Calculated properties

Task: estimate the rev-vdW-DF2 result for the reaction CH2CH(CH2)O* + O* → CH2CH(CH)O* + OH* on Ir(111).
Answer: C-H distance in the transition state (breaking bond) 1.39 Å, H-O distance in the transition state (forming bond) 1.23 Å, magnitude of the transition state's imaginary frequency (rigid slab) 1521 cm-1, net Bader charge on the adsorbate in the transition state -1.09 e and zero-point correction to the forward barrier -0.17 eV

Task: estimate the rev-vdW-DF2 result for the reaction CH4* → CH3* + H* on Rh(111) precovered with 4.0 CHC per nm² (1.01 nm² cell) (remark: the surface itself rearranges; the layer rearranges into a lower form than its reference).
Answer: C-H distance in the transition state (breaking bond) 1.53 Å, magnitude of the transition state's imaginary frequency (rigid slab) 912 cm-1, net Bader charge on the adsorbate in the transition state -0.03 e and zero-point correction to the forward barrier -0.12 eV